Calculated properties

| Compound | Space group | System | Theory | Remark | Ideal strength in compression (first peak of true stress vs. strain) [GPa] | Compressive ε_eng at σ_peak [%] |
|---|---|---|---|---|---|---|
| Ru (ruthenium) | P63/mmc | in compression along [10-10], other stresses relaxed | PBEsol | not checked against measurements; in r2SCAN an instability sets in before the peak | 69.2 | 12 |